[DFT-r2SCAN] HfRu4Y3 [R-3m, rhombohedral]: computed band gap including spin-orbit coupling = 0.00 eV